{"formula": "rhombohedral Cd₃Mg₂SSe₄", "sg": "R3m, #160", "case": "(0001) plane strained biaxially by +1.5%, remaining dimensions unchanged", "xc": "PET-MAD-S 1.6 (machine-learned potential)", "ΔE vs. the undeformed cell [meV/atom]": 4.265, "average in-plane stress (σ_xx + σ_yy)/2 (tensile > 0) [GPa]": 1.634}
{"formula": "tetragonal AlGa₂N₃", "sg": "I4̄m2, #119", "case": "(110) in-plane biaxial strain of -2.25%", "xc": "mBEEF", "ΔE vs. the undeformed cell [meV/atom]": 11.99, "average in-plane stress (σ_xx + σ_yy)/2 (tensile > 0) [GPa]": -7.507}